Computed values

We ran r2SCAN+rVV10 on ordered RbI0.25Br0.5Cl0.25 (space group Imma) and found that its modulus of the chlorine nuclear quadrupole coupling e²Qq/h is 1.13 MHz and its highest Cl NQR frequency is 0.570 MHz.
When lutetium oxychloride (space group R-3m) is calculated with r2SCAN+rVV10, the modulus of the oxygen nuclear quadrupole coupling e²Qq/h is 1.01 MHz, the highest O NQR frequency is 0.302 MHz, the Vzz(Cl) is 0.65 ×10²¹ V/m², the (Vxx − Vyy)/Vzz at the Cl site is 0.00, the modulus of the chlorine nuclear quadrupole coupling e²Qq/h is 1.28 MHz and the highest Cl NQR frequency is 0.638 MHz.
We ran r2SCAN on Pd2CuAu2 (space group C2/m) and found that its modulus of the copper nuclear quadrupole coupling e²Qq/h is 6.16 MHz and its highest Cu NQR frequency is 3.08 MHz.
We ran r2SCAN+rVV10 on Cs2CaCdBr6 (space group P-3m1) and found that its modulus of the calcium nuclear quadrupole coupling e²Qq/h is 0.400 MHz, its highest Ca NQR frequency is 0.086 MHz, its Vzz(Cd) is -0.52 ×10²¹ V/m², its (Vxx − Vyy)/Vzz at the Cd site is 0.00, its Vzz(Br) is 12.2 ×10²¹ V/m² and its (Vxx − Vyy)/Vzz at the Br site is 0.55.
When EuGe(BO3)2 (space group R-3) is calculated with r2SCAN, the modulus of the germanium nuclear quadrupole coupling e²Qq/h is 3.47 MHz, the highest Ge NQR frequency is 0.578 MHz, the Vzz(B) is 2.74 ×10²¹ V/m², the (Vxx − Vyy)/Vzz at the B site is 0.00, the modulus of the boron nuclear quadrupole coupling e²Qq/h is 2.69 MHz and the highest B NQR frequency is 1.35 MHz.
We ran r2SCAN+U on InVBr2F (space group P4/mmm) and found that its modulus of the vanadium nuclear quadrupole coupling e²Qq/h is 9.64 MHz, its highest V NQR frequency is 2.06 MHz, its Vzz(Br) is 14.7 ×10²¹ V/m², its (Vxx − Vyy)/Vzz at the Br site is 0.60, its modulus of the bromine nuclear quadrupole coupling e²Qq/h is 110 MHz and its highest Br NQR frequency is 58.0 MHz.
We ran r2SCAN on SrSmAlO4 (space group I4mm) and found that its modulus of the aluminum nuclear quadrupole coupling e²Qq/h is 5.84 MHz and its highest Al NQR frequency is 1.75 MHz.
We ran r2SCAN on BaCuZn4 (space group C2/m) and found that its modulus of the copper nuclear quadrupole coupling e²Qq/h is 3.34 MHz and its highest Cu NQR frequency is 1.78 MHz.
When rubidium vanadium(III) diphosphate (space group P2_1/c) is calculated with r2SCAN+U, the modulus of the vanadium nuclear quadrupole coupling e²Qq/h is 11.3 MHz and the highest V NQR frequency is 2.43 MHz.
When RbScGeCl6 (space group P312) is calculated with r2SCAN+rVV10, the modulus of the scandium nuclear quadrupole coupling e²Qq/h is 0.853 MHz, the highest Sc NQR frequency is 0.183 MHz, the Vzz(Ge) is 0.25 ×10²¹ V/m², the (Vxx − Vyy)/Vzz at the Ge site is 0.00, the modulus of the germanium nuclear quadrupole coupling e²Qq/h is 1.17 MHz and the highest Ge NQR frequency is 0.196 MHz.
When Tb3CuAl3Ge2 (space group P-62m) is calculated with r2SCAN, the modulus of the aluminum nuclear quadrupole coupling e²Qq/h is 3.57 MHz, the highest Al NQR frequency is 0.977 MHz, the Vzz(Ge) is -10.2 ×10²¹ V/m², the (Vxx − Vyy)/Vzz at the Ge site is 0.00, the modulus of the germanium nuclear quadrupole coupling e²Qq/h is 48.2 MHz and the highest Ge NQR frequency is 8.03 MHz.
When CsKThF6 (space group P-31c) is calculated with r2SCAN, the modulus of the potassium nuclear quadrupole coupling e²Qq/h is 2.19 MHz, the highest K NQR frequency is 1.10 MHz, the Vzz(Th) is 29.1 ×10²¹ V/m², the (Vxx − Vyy)/Vzz at the Th site is 0.00, the modulus of the thorium nuclear quadrupole coupling e²Qq/h is 2190 MHz and the highest Th NQR frequency is 657 MHz.
We ran r2SCAN on BaEu6H2Si3B6O26 (space group P6mm) and found that its modulus of the boron nuclear quadrupole coupling e²Qq/h is 0.718 MHz and its highest B NQR frequency is 0.414 MHz.
We ran r2SCAN on Ni2CuGa (space group Pmmn) and found that its modulus of the copper nuclear quadrupole coupling e²Qq/h is 3.59 MHz, its highest Cu NQR frequency is 1.81 MHz, its Vzz(Ga) is 0.69 ×10²¹ V/m², its (Vxx − Vyy)/Vzz at the Ga site is 0.33, its modulus of the gallium nuclear quadrupole coupling e²Qq/h is 2.87 MHz and its highest Ga NQR frequency is 1.46 MHz.
When C19H12ClN3O (space group P-1) is calculated with r2SCAN+rVV10, the modulus of the chlorine nuclear quadrupole coupling e²Qq/h is 66.9 MHz and the highest Cl NQR frequency is 33.5 MHz.
We ran r2SCAN on La2Ru2Zn15 (space group R-3m) and found that its modulus of the ruthenium nuclear quadrupole coupling e²Qq/h is 48.7 MHz and its highest Ru NQR frequency is 14.6 MHz.
When Mg3Mn2Ga (space group Fd-3m) is calculated with r2SCAN, the modulus of the manganese nuclear quadrupole coupling e²Qq/h is 27.3 MHz, the highest Mn NQR frequency is 8.11 MHz, the Vzz(Ga) is -10.3 ×10²¹ V/m², the (Vxx − Vyy)/Vzz at the Ga site is 0.08, the modulus of the gallium nuclear quadrupole coupling e²Qq/h is 42.4 MHz and the highest Ga NQR frequency is 21.2 MHz.
We ran r2SCAN on KBPO4F (space group Cc) and found that its modulus of the boron nuclear quadrupole coupling e²Qq/h is 0.281 MHz, its highest B NQR frequency is 0.141 MHz, its Vzz(P) is -4.82 ×10²¹ V/m², its (Vxx − Vyy)/Vzz at the P site is 0.10, its Vzz(F) is 14.4 ×10²¹ V/m² and its (Vxx − Vyy)/Vzz at the F site is 0.07.
We ran r2SCAN on Hf6CrGa2 (space group P-62m) and found that its modulus of the gallium nuclear quadrupole coupling e²Qq/h is 37.9 MHz and its highest Ga NQR frequency is 18.9 MHz.
When Ta3Ga2N (space group P4132) is calculated with r2SCAN, the modulus of the gallium nuclear quadrupole coupling e²Qq/h is 18.3 MHz, the highest Ga NQR frequency is 9.15 MHz, the Vzz(N) is -0.62 ×10²¹ V/m², the (Vxx − Vyy)/Vzz at the N site is 0.00, the modulus of the nitrogen nuclear quadrupole coupling e²Qq/h is 0.306 MHz and the highest N NQR frequency is 0.229 MHz.
We ran r2SCAN on CuAuO2 (space group C2/m) and found that its modulus of the oxygen nuclear quadrupole coupling e²Qq/h is 5.59 MHz and its highest O NQR frequency is 1.58 MHz.
When Ti2Pt3Cu2 (space group C2/m) is calculated with r2SCAN, the modulus of the copper nuclear quadrupole coupling e²Qq/h is 13.7 MHz and the highest Cu NQR frequency is 7.08 MHz.
When KInVCl6 (space group P-31c) is calculated with r2SCAN+U+rVV10, the modulus of the indium nuclear quadrupole coupling e²Qq/h is 17.4 MHz, the highest In NQR frequency is 2.90 MHz, the Vzz(V) is 0.26 ×10²¹ V/m², the (Vxx − Vyy)/Vzz at the V site is 0.06, the modulus of the vanadium nuclear quadrupole coupling e²Qq/h is 0.321 MHz and the highest V NQR frequency is 0.069 MHz.
When CuMg6ZnO8 (space group P4/mmm) is calculated with r2SCAN+U, the modulus of the zinc nuclear quadrupole coupling e²Qq/h is 3.10 MHz and the highest Zn NQR frequency is 0.929 MHz.